DFT results

the first transition state in the aqueous cleavage of the Si-C bond of SiF3-CH3 (a cluster model of a low-k organosilicate) by OH⁻ with N(CH3)4⁺, 3 further explicit waters, etchant at 1 mol/L, its parts already together, associative path; at this point: Si-O forms and H transfer
functional: ωB97M-V/SMD//B3LYP-D4
Wiberg bond order between the central Si and the leaving C: 0.85
IAO atomic charge at the Si centre: 2.00 e
IAO charge on the leaving C: -0.95 e
Wiberg bond order (WBO) of the forming silicon–oxygen bond: 0.07

the transition state in the aqueous cleavage of the Si-C bond of SiF3-CH3 (a cluster model of a low-k organosilicate) by water, no further explicit waters, etchant at 1 mol/L, direct path with no adduct; at this point: Si-O forms, Si-C breaks and H transfer
functional: ωB97M-V/SMD//B3LYP-D4
Wiberg bond order between the central Si and the leaving C: 0.46
IAO atomic charge at the Si centre: 2.03 e
IAO charge on the leaving C: -0.95 e
Wiberg bond order (WBO) of the forming silicon–oxygen bond: 0.57

third intermediate in the aqueous cleavage of the Si-C bond of SiF3-CH3 (a cluster model of a low-k organosilicate) by acid hydrolysis with H3O⁺, 3 further explicit waters, etchant at 1 mol/L, associative path; at this point: adduct
functional: ωB97M-V/SMD//B3LYP-D4
Wiberg bond order between the central Si and the leaving C: 0.81
IAO atomic charge at the Si centre: 1.95 e
IAO charge on the leaving C: -0.94 e
WBI of the newly formed Si–O bond: 0.33

intermediate in the aqueous cleavage of the Si-C bond of Si(CH2SiH3)(OH)2-CH2SiH3 (a cluster model of SiC or SiCO) by acid hydrolysis with H3O⁺, 3 further explicit waters, etchant at 1 mol/L, direct path with no adduct; at this point: with the bond whole
functional: ωB97M-V/SMD//B3LYP-D4
Wiberg bond order between the central Si and the leaving C: 0.20
IAO atomic charge at the Si centre: 1.82 e
IAO charge on the leaving C: -0.94 e

intermediate in the aqueous cleavage of the Si-C bond of Si(OH)3-CH=CH2 (a cluster model of a low-k film, as made or after a plasma) by HF, 3 further explicit waters, etchant at 1 mol/L, associative path; at this point: adduct
functional: ωB97M-V/SMD//B3LYP-D4
Wiberg bond order between the central Si and the leaving C: 0.72
IAO atomic charge at the Si centre: 1.81 e
IAO charge on the leaving C: -0.60 e
WBI of the newly formed Si–F bond: 0.45

the intermediate in the aqueous cleavage of the Si-C bond of SiF3-CH3 (a cluster model of a low-k organosilicate) by HF, 4 further explicit waters, etchant at 1 mol/L, associative path; at this point: adduct
functional: ωB97M-V/SMD//B3LYP-D4
Wiberg bond order between the central Si and the leaving C: 0.79
IAO atomic charge at the Si centre: 1.95 e
IAO charge on the leaving C: -0.94 e

second transition state in the aqueous cleavage of the Si-C bond of SiF3-CH3 (a cluster model of a low-k organosilicate) by NH2O⁻, 3 further explicit waters, etchant at 1 mol/L, associative path; at this point: Si-O forms and H transfer
functional: ωB97M-V/SMD//B3LYP-D4
Wiberg bond order between the central Si and the leaving C: 0.69
IAO atomic charge at the Si centre: 1.81 e
IAO charge on the leaving C: -0.92 e
Wiberg bond order (WBO) of the forming silicon–oxygen bond: 0.50

first transition state in the aqueous cleavage of the Si-C bond of Si(OH)3-CH2OH (a cluster model of a low-k film, as made or after a plasma) by acid hydrolysis with H3O⁺, 3 further explicit waters, etchant at 1 mol/L, dissociative path; at this point: Si-C breaks and H transfer
functional: ωB97M-V/SMD//B3LYP-D4
Wiberg bond order between the central Si and the leaving C: 0.39
IAO atomic charge at the Si centre: 1.92 e
IAO charge on the leaving C: -0.43 e

the third intermediate in the aqueous cleavage of the Si-C bond of Si(OH)F2-CH3 (a cluster model of a low-k organosilicate) by HF2⁻, 3 further explicit waters, etchant at 1 mol/L, associative path; at this point: adduct
functional: ωB97M-V/SMD//B3LYP-D4
Wiberg bond order between the central Si and the leaving C: 0.73
IAO atomic charge at the Si centre: 1.89 e
IAO charge on the leaving C: -0.93 e

aqueous Si(OH)3-CH3, before any attack on the bond shown by the dash
functional: ωB97M-V/SMD//B3LYP-D4
Wiberg bond order between the central Si and the leaving C: 0.79
IAO atomic charge at the Si centre: 1.86 e
IAO charge on the leaving C: -0.95 e
HOMO energy: -11.130 eV
E(LUMO) (may correspond to a diffuse state): 0.699 eV

first intermediate in the aqueous cleavage of the Si-C bond of SiF3-CH3 (a cluster model of a low-k organosilicate) by F⁻, 4 further explicit waters, etchant at 1 mol/L, associative path; at this point: adduct
functional: ωB97M-V/SMD//B3LYP-D4
Wiberg bond order between the central Si and the leaving C: 0.79
IAO atomic charge at the Si centre: 1.95 e
IAO charge on the leaving C: -0.94 e

the intermediate in the aqueous oxidation of the Si-C bond of SiF3-CH3 (a cluster model of a low-k organosilicate) by peracetic acid, 3 further explicit waters, etchant at 1 mol/L, multistep oxidation; at this point: adduct
functional: ωB97M-V/SMD//B3LYP-D4
Wiberg bond order between the central Si and the leaving C: 0.74
IAO atomic charge at the Si centre: 1.84 e
IAO charge on the leaving C: -0.92 e

first transition state in the aqueous cleavage of the Si-C bond of Si(OH)3-CH2SiH3 (a cluster model of SiC or SiCO) by F⁻ with NH4⁺, 3 further explicit waters, etchant at 1 mol/L, its parts already together, associative path; at this point: Si-F forms
functional: ωB97M-V/SMD//B3LYP-D4
Wiberg bond order between the central Si and the leaving C: 0.76
IAO atomic charge at the Si centre: 1.81 e
IAO charge on the leaving C: -1.12 e
Wiberg bond order (WBO) of the forming silicon–fluorine bond: 0.18

second transition state in the aqueous cleavage of the Si-C bond of SiF3-CH3 (a cluster model of a low-k organosilicate) by F⁻ with NH4⁺, 3 further explicit waters, etchant at 1 mol/L, its parts already together, associative path; at this point: Si-O forms
functional: ωB97M-V/SMD//B3LYP-D4
Wiberg bond order between the central Si and the leaving C: 0.77
IAO atomic charge at the Si centre: 1.92 e
IAO charge on the leaving C: -0.92 e
Wiberg bond order (WBO) of the forming silicon–oxygen bond: 0.10

the second transition state in the aqueous cleavage of the Si-C bond of Si(CH2SiH3)2F-CH2SiH3 (a cluster model of SiC or SiCO) by HF, 3 further explicit waters, etchant at 1 mol/L, associative path; at this point: Si-C breaks and 2 H transfers
functional: ωB97M-V/SMD//B3LYP-D4
Wiberg bond order between the central Si and the leaving C: 0.28
IAO atomic charge at the Si centre: 1.72 e
IAO charge on the leaving C: -1.15 e

first transition state in the aqueous cleavage of the Si-C bond of Si(OSiH3)2(OH)-CH3 (a cluster model of a low-k organosilicate) by water, 3 further explicit waters, in pure water, associative path; at this point: Si-O forms and 2 H transfers
functional: ωB97M-V/SMD//B3LYP-D4
Wiberg bond order between the central Si and the leaving C: 0.78
IAO atomic charge at the Si centre: 1.75 e
IAO charge on the leaving C: -0.91 e
Wiberg bond order (WBO) of the forming silicon–oxygen bond: 0.49

second transition state in the aqueous oxidation of the Si-C bond of Si(OH)3-CH2SiH3 (a cluster model of SiC or SiCO) by H2SO5, 3 further explicit waters, etchant at 1 mol/L, its parts already together, multistep oxidation; at this point: C-O forms, Si-C breaks, O-O breaks and H transfer
functional: ωB97M-V/SMD//B3LYP-D4
remark: probably too high, as this functional overestimates saddles with a long O-O bond
Wiberg bond order between the central Si and the leaving C: 0.51
IAO atomic charge at the Si centre: 1.82 e
IAO charge on the leaving C: -0.99 e

Si(CH2SiH3)2(OH)-CH2SiH3 in an aqueous medium, reactant state, dash marks the bond to be attacked
functional: ωB97M-V/SMD//B3LYP-D4
Wiberg bond order between the central Si and the leaving C: 0.80
IAO atomic charge at the Si centre: 1.58 e
IAO charge on the leaving C: -1.10 e
HOMO energy: -10.087 eV
E(LUMO) (may correspond to a diffuse state): 0.950 eV

second transition state in the aqueous cleavage of the Si-C bond of Si(CH2SiH3)(OH)2-CH2SiH3 (a cluster model of SiC or SiCO) by HF2⁻, 3 further explicit waters, etchant at 1 mol/L, associative path; at this point: Si-C breaks and 3 H transfers
functional: ωB97M-V/SMD//B3LYP-D4
Wiberg bond order between the central Si and the leaving C: 0.15
IAO atomic charge at the Si centre: 1.84 e
IAO charge on the leaving C: -1.22 e

first intermediate in the aqueous cleavage of the Si-C bond of SiF3-CH(SiH3)2 (a cluster model of SiC or SiCO) by HF2⁻, 3 further explicit waters, etchant at 1 mol/L, associative path; at this point: adduct
functional: ωB97M-V/SMD//B3LYP-D4
Wiberg bond order between the central Si and the leaving C: 0.73
IAO atomic charge at the Si centre: 1.96 e
IAO charge on the leaving C: -1.30 e

first intermediate in the aqueous cleavage of the Si-C bond of Si(OSiH3)3-CH3 (a cluster model of a low-k organosilicate) by NH2O⁻, 3 further explicit waters, etchant at 1 mol/L, associative path; at this point: adduct
functional: ωB97M-V/SMD//B3LYP-D4
Wiberg bond order between the central Si and the leaving C: 0.77
IAO atomic charge at the Si centre: 1.75 e
IAO charge on the leaving C: -0.90 e

first transition state in the aqueous cleavage of the Si-C bond of Si(OH)3-CH(SiH3)2 (a cluster model of SiC or SiCO) by HF, 3 further explicit waters, etchant at 1 mol/L, associative path; at this point: Si-F forms
functional: ωB97M-V/SMD//B3LYP-D4
Wiberg bond order between the central Si and the leaving C: 0.73
IAO atomic charge at the Si centre: 1.82 e
IAO charge on the leaving C: -1.30 e
Wiberg bond order (WBO) of the forming silicon–fluorine bond: 0.20

second transition state in the aqueous cleavage of the Si-C bond of Si(OH)3-CH2CH2SiH3 (a cluster model of SiC or SiCO) by F⁻, 3 further explicit waters, etchant at 1 mol/L, associative path; at this point: Si-C breaks and H transfer
functional: ωB97M-V/SMD//B3LYP-D4
Wiberg bond order between the central Si and the leaving C: 0.22
IAO atomic charge at the Si centre: 1.91 e
IAO charge on the leaving C: -0.76 e

Si(NH2)3-CH2SiH3 cluster model of SiCN at the first transition state of silicon–carbon bond scission by OH⁻ in water, 3 further explicit waters, etchant at 1 mol/L, associative path; at this point: Si-O forms
functional: ωB97M-V/SMD//B3LYP-D4
Wiberg bond order between the central Si and the leaving C: 0.73
IAO atomic charge at the Si centre: 1.64 e
IAO charge on the leaving C: -1.09 e
Wiberg bond order (WBO) of the forming silicon–oxygen bond: 0.20

first transition state in the aqueous cleavage of the Si-C bond of SiF3-CH3 (a cluster model of a low-k organosilicate) by OH⁻, 3 further explicit waters, etchant at 1 mol/L, associative path; at this point: Si-O forms and H transfer
functional: ωB97M-V/SMD//B3LYP-D4
Wiberg bond order between the central Si and the leaving C: 0.85
IAO atomic charge at the Si centre: 2.01 e
IAO charge on the leaving C: -0.96 e
Wiberg bond order (WBO) of the forming silicon–oxygen bond: 0.06

the second transition state in the aqueous cleavage of the Si-C bond of SiF3-CH3 (a cluster model of a low-k organosilicate) by OH⁻, 6 further explicit waters, etchant at 1 mol/L, associative path; at this point: Si-O forms, Si-C breaks and H transfer
functional: ωB97M-V/SMD//B3LYP-D4
Wiberg bond order between the central Si and the leaving C: 0.37
IAO atomic charge at the Si centre: 1.93 e
IAO charge on the leaving C: -0.91 e
Wiberg bond order (WBO) of the forming silicon–oxygen bond: 0.40

transition state in the aqueous cleavage of the Si-C bond of Si(OH)3-CH2CH2SiH3 (a cluster model of SiC or SiCO) by HF2⁻, 3 further explicit waters, etchant at 1 mol/L, direct path with no adduct; at this point: Si-F forms, Si-C breaks and H transfer
functional: ωB97M-V/SMD//B3LYP-D4
Wiberg bond order between the central Si and the leaving C: 0.41
IAO atomic charge at the Si centre: 1.86 e
IAO charge on the leaving C: -0.70 e
Wiberg bond order (WBO) of the forming silicon–fluorine bond: 0.49

intermediate in the aqueous cleavage of the Si-C bond of Si(OSiH3)(OH)2-CH3 (a cluster model of a low-k organosilicate) by OH⁻, 3 further explicit waters, etchant at 1 mol/L, associative path; at this point: adduct
functional: ωB97M-V/SMD//B3LYP-D4
Wiberg bond order between the central Si and the leaving C: 0.76
IAO atomic charge at the Si centre: 1.76 e
IAO charge on the leaving C: -0.92 e

the first transition state in the aqueous cleavage of the Si-C bond of Si(CH3)3-CH3 (a cluster model of a low-k organosilicate) by acid hydrolysis with H3O⁺, 3 further explicit waters, etchant at 1 mol/L, dissociative path; at this point: Si-C breaks and H transfer
functional: ωB97M-V/SMD//B3LYP-D4
Wiberg bond order between the central Si and the leaving C: 0.50
IAO atomic charge at the Si centre: 1.48 e
IAO charge on the leaving C: -0.87 e

first transition state in the aqueous cleavage of the Si-C bond of Si(OH)3-CH=CH2 (a cluster model of a low-k film, as made or after a plasma) by F⁻, 3 further explicit waters, etchant at 1 mol/L, associative path; at this point: Si-F forms
functional: ωB97M-V/SMD//B3LYP-D4
Wiberg bond order between the central Si and the leaving C: 0.73
IAO atomic charge at the Si centre: 1.78 e
IAO charge on the leaving C: -0.58 e
Wiberg bond order (WBO) of the forming silicon–fluorine bond: 0.24

intermediate in the aqueous cleavage of the Si-C bond of Si(OH)3-CH2SiH3 (a cluster model of SiC or SiCO) by F⁻, 6 further explicit waters, etchant at 1 mol/L, associative path; at this point: adduct
functional: ωB97M-V/SMD//B3LYP-D4
Wiberg bond order between the central Si and the leaving C: 0.73
IAO atomic charge at the Si centre: 1.80 e
IAO charge on the leaving C: -1.11 e
WBI of the newly formed Si–F bond: 0.41

the second transition state in the aqueous cleavage of the Si-C bond of Si(OH)3-CH2SiH3 (a cluster model of SiC or SiCO) by HF, no further explicit waters, etchant at 1 mol/L, associative path; at this point: Si-C breaks and H transfer
functional: ωB97M-V/SMD//B3LYP-D4
Wiberg bond order between the central Si and the leaving C: 0.39
IAO atomic charge at the Si centre: 1.92 e
IAO charge on the leaving C: -1.14 e